First-principles data

Crystal; Space group; System; Functional; Remark; Maximum site-projected spin moment [μ_B]; measured
KBiS2 (potassium bismuth sulfide); P-3m1; neutral v_Bi defect, supercell size: 36 atoms; LAK; -; 0.135; -
InCrO3(100) slab; Pnma; d_slab = 5.4 Å; HISS; not the ground state; 2.526; -
LiNbFeSn(110) slab; F-43m; d_slab = 8.6 Å; r2SCAN; -; 2.491; -
perovskite gadolinium indate; -; -; PBEsol; -; 6.853; -
Mn2GeS4; Fd-3m; -; LDA; doubtful: the result may owe much to the strain of another method's geometry; 3.873; Mn2GeS4 (orthorhombic, Pnma): ordered moment 4.7 μB (for Mn, 4.2 K)
Mg3V2O8; Cmce; W substituting for Mg (site 1 of 2), 1 in 6; v2-sregTM; doubtful: differences from other cells or methods may come from unequal k-meshes, smearings or other settings; 1.345; -
BaEuH2Cl2; Imma; -; B3PW91; -; 6.714; -
MgCr2Te4; I41/amd; -; optB86b-vdW+U; -; 3.440; -